{"compound": "Si₂GeSn", "space_group": "P3m1", "method": "LDA", "density of states within about 0.2 eV of the Fermi level [states/eV per atom]": 0.121}
{"compound": "PtAgCu₂", "space_group": "P4/mmm", "method": "GGA-PBE", "density of states within about 0.2 eV of the Fermi level [states/eV per atom]": 0.290}
{"compound": "TaMoSe₂Te₂", "space_group": "P6̄m2", "system": "+2.4% axial strain in the [11̄00] direction", "method": "LDA+SOC", "density of states within about 0.2 eV of the Fermi level [states/eV per atom]": 0.528}
{"compound": "ReVS₂Se₂", "space_group": "P3m1", "system": "P = 1.5 GPa", "method": "PBE+D3(BJ)", "density of states within about 0.2 eV of the Fermi level [states/eV per atom]": 0.872}